First-principles data

When tetragonal Mg30CrVO32 (P4/mmm, No. 123) is calculated with r2SCAN+U, the computed band gap Eg is 1.6 eV.
When tetragonal ZrTiSb (I4/mmm, No. 139) is calculated with DFT (r2SCAN), the electric field gradient (EFG) Vzz at zirconium nuclei is -6.34 ×10²¹ V/m², the EFG asymmetry parameter η at the Zr site is 0.00, the unsigned quadrupole coupling constant (QCC) of Zr is 27.0 MHz, the maximum zirconium nuclear quadrupole resonance (NQR) frequency is 8.09 MHz, the electric field gradient (EFG) Vzz at titanium nuclei is -2.94 ×10²¹ V/m² and the EFG asymmetry parameter η at the Ti site is 0.06.
When Ti4Nb3In (P4/mmm) is calculated with DFT (r2SCAN), the hyperbolic window width is 0.00 eV and the ⟨ε2^inter⟩ (800–2500 nm) is 62.
We ran DFT (r2SCAN) on trigonal HfZr2Ru3 (P-3m1, No. 164) and found that its C11 is 318 GPa, its C12 is 127 GPa, its C13 is 148 GPa, its C33 is 297 GPa, its C44 is 114 GPa and its C14 is -28.5 GPa.
When tetragonal Hf2TaRh (P4/mmm, No. 123) is calculated with DFT (r2SCAN), the shear modulus G is 69.4 GPa, the E-modulus is 183 GPa, the Poisson's ratio (μ) is 0.32, the D_calc is 14.4 g/cm3, the incompressibility K is 168 GPa and the AU is 0.35.
When Cs2CoVSe4 (Fddd) is calculated with r2SCAN+rVV10, the 4p-projected electron count per Se site in the occupied bands is 4.8 and the occupied Se 4p band center relative to the valence band maximum is -2.99 eV.
When Ni2Rh3Pt3 (Pmmm) is calculated with DFT (r2SCAN), the modulus of the Ni atomic spin moment with SO coupling is 1.00 μ_B, the modulus of the Pt atomic spin moment with SO coupling is 0.20 μ_B and the total spin moment M_spin with spin–orbit coupling (SOC) is 3.97 μB per formula unit.
When tetragonal RbLi2CuSe2 (I4/mmm, No. 139) is calculated with r2SCAN+rVV10, the electron band mass is 0.40 mₑ.
We ran DFT (r2SCAN) on Hf2V2C3 (C2/m) and found that its Hf 5d partial density of states at the Fermi level per eV per Hf atom is 0.27, its V 3d partial density of states at the Fermi level per eV per V atom is 0.86 and its C 2p partial density of states at the Fermi level per eV per C atom is 0.074.
When Mg2Sc3VS8 (R-3m) is calculated with DFT (r2SCAN), the Mg–S nearest-neighbor distance is 2.42 Å, the V–S nearest-neighbor distance is 2.49 Å and the Sc–S nearest-neighbor distance is 2.56 Å.
We ran r2SCAN+rVV10 on triclinic C7H11NO8Sr (P-1, No. 2) and found that its O–H nearest-neighbor distance is 0.97 Å, its C–H nearest-neighbor distance is 1.08 Å, its C–O nearest-neighbor distance is 1.25 Å, its C–N nearest-neighbor distance is 1.33 Å, its nearest-neighbour C–C distance is 1.39 Å and its Sr–O nearest-neighbor distance is 2.56 Å.
When monoclinic Sr2Ca3Pt2 (C2/m, No. 12) is calculated with DFT (r2SCAN), the density of states at the Fermi level is 0.37 per eV per atom.
When SmRhSn (P-62m) is calculated with DFT (r2SCAN), the average QTAIM charge of Sm is 1.49 e, the average QTAIM charge of Rh is -1.30 e and the average QTAIM charge of Sn is -0.19 e.
When monoclinic Ca2LaUO6 (Pc, No. 7) is calculated with r2SCAN+U, the cell volume per atom is 15 A^3/atom.
We ran DFT (r2SCAN) on orthorhombic Mg2Au8Zn (Immm, No. 71) and found that its electric field gradient (EFG) Vzz at magnesium nuclei is -1.23 ×10²¹ V/m², its EFG asymmetry parameter η at the Mg site is 0.23, its unsigned quadrupole coupling constant (QCC) of Mg is 5.92 MHz, its maximum magnesium nuclear quadrupole resonance (NQR) frequency is 1.76 MHz, its electric field gradient (EFG) Vzz at zinc nuclei is 5.32 ×10²¹ V/m² and its EFG asymmetry parameter η at the Zn site is 0.12.
When monoclinic Cs3Co2F9 (C2/c, No. 15) is calculated with r2SCAN+U, the electron effective mass mn* (density of states) is 22 mₑ, the NC (300 K) is 2.6e+21 cm^-3, the splitting between the lowest CB and the next like-spin CB is 0.00 eV, the energy distance to the bottom of the conduction band of opposite spin is 4.61 eV, the hole effective mass is 46 mₑ and the hole DOS mass mdh is 16 mₑ.
When tetragonal CrNi12Ga3 (P4/mmm, No. 123) is calculated with DFT (r2SCAN), the 3d-projected electron count per Cr site in the occupied bands is 5.1, the occupied Cr 3d band center relative to the Fermi level is -2.61 eV, the 3d-projected electron count per Ni site in the occupied bands is 8.8, the occupied Ni 3d band center relative to the Fermi level is -2.06 eV, the 4s-projected electron count per Ga site in the occupied bands is 1.3 and the occupied Ga 4s band center relative to the Fermi level is -7.52 eV.
When C14H15NO2 (P-1) is calculated with r2SCAN+rVV10, the electron band mass is 3.20 mₑ.
When tetragonal CaAuBi2 (I4/mmm, No. 139) is calculated with r2SCAN+rVV10, the heat of formation is -0.5 eV/atom.
We ran r2SCAN shifted to the HSE06 gap+SOC on tetragonal BaUON2 (P4/mmm, No. 123) and found that its computed E_onset − Eg is 0.08 eV, its threshold energy for direct absorption of 10 per micrometer is 2.18 eV, its α_dir(589 nm) is 8.6 per μm and its photovoltaic efficiency limit of a 0.5 μm film from direct optical transitions is 30.9 %.
When trigonal CaInGaF6 (P312, No. 149) is calculated with DFT (r2SCAN), the electron effective mass mn* (density of states) is 0.73 mₑ, the NC (300 K) is 1.6e+19 cm^-3, the energy of the next conduction band above the lowest one is 1.40 eV, the hole effective mass is 1.9 mₑ, the hole DOS mass mdh is 2.8 mₑ and the effective valence band density of states (300 K) is 1.2e+20 cm^-3.
We ran r2SCAN+rVV10 on orthorhombic Ga4BiAs3 (Amm2, No. 38) and found that its average Bader volume of Ga is 18.0 Å^3, its average Bader volume of Bi is 35.5 Å^3 and its average Bader volume of As is 29.8 Å^3.
We ran r2SCAN+U+rVV10 shifted to the HSE06 gap on orthorhombic FeScO2Cl2 (Pmm2, No. 25) and found that its n(0) is 1.99, its electronic contribution to the dielectric constant is 3.95, its refractive index at 589 nm is 2.06, its optical birefringence (λ → ∞) is 0.109, its optical birefringence at 589 nm is 0.133 and its Abbe's number is 17.
We ran DFT (r2SCAN) on orthorhombic LaPt2Si (Cmcm, No. 63) and found that its colour parameter L* is 70, its CIELAB a* is 6, its yellowness (b*) is 3 and its CIELAB chroma C* is 7.
We ran DFT (r2SCAN) on triclinic Li11Nb12O36 (P1, No. 1) and found that its Nb–O nearest-neighbor distance is 1.81 Å and its Li–O nearest-neighbor distance is 1.94 Å.
When Ag2MnF6 (P42/mnm) is calculated with hybrid DFT (HSE06), the computed band gap Eg is 2.5 eV.
We ran DFT (r2SCAN) on SrLaPd2As2 (P-3m1) and found that its unscreened free-carrier plasma energy ħω_p is 3.54 eV, its lowest unscreened intraband plasma energy over electric-field directions is 0.53 eV, its lowest plasmon energy is 12.66 eV, its αs (opaque sample) is 56 %, its visible light transmission (VLT) through a 10 nm film is 40 % and its hyperbolic window width is 0.52 eV.
When monoclinic SrSbAs (Cm, No. 8) is calculated with r2SCAN+rVV10, the average QTAIM charge of Sr is 1.39 e, the average QTAIM charge of Sb is -0.45 e and the average QTAIM charge of As is -0.94 e.
We ran DFT (r2SCAN) on monoclinic Ba2TaVS6 (C2/m, No. 12) and found that its electron band mass is 1.00 mₑ.
When monoclinic SnNbF7 (P21/m, No. 11) is calculated with r2SCAN+rVV10 shifted to the HSE06 gap, the n (λ = 589 nm, E at 24° to c) is 1.82, the RI at 589 nm (vibration direction 20° from a) is 1.83 and the b-axis refractive index at 589 nm is 1.84.
We ran r2SCAN+rVV10 on orthorhombic basic copper iodate (Pnma, No. 62) and found that its largest magnetic moment from the spin density integrated over an atomic sphere is 0.67 μ_B, its average spin splitting within 1 eV below the valence band maximum is 0.021 eV, its average spin splitting in the lowest 1 eV of unoccupied states is 0.012 eV and its energy of the lowest competing magnetic order relative to the lowest altermagnetic order is 0.6 meV per magnetic atom.
When C8H3B2Br4MnO3 (P-1) is calculated with r2SCAN+rVV10, the average Bader volume of Mn is 9.1 Å^3, the average Bader volume of H is 6.2 Å^3, the average Bader volume of B is 4.0 Å^3, the average Bader volume of C is 10.8 Å^3, the average Bader volume of O is 20.4 Å^3 and the average Bader volume of Br is 38.8 Å^3.